Computed values

ZrPd3Si3Ge (space group No. 6)
functional: DFT-PBEsol
mean first-shell distance at the Pd site: 2.650 Å